DFT results

1. Si, interstitial zinc (Zn(i)), charge state +1, 1 unpaired electron: HSE06 distance from Zn to Si (the 4 nearest Si) 2.46 Å, stretching force constant between Zn and Si (the 4 nearest Si) 4.2 eV/Å², distance from Zn to Si (the 5th to 10th nearest Si) 2.75 Å, stretching force constant between Zn and Si (the 5th to 10th nearest Si) 1.6 eV/Å²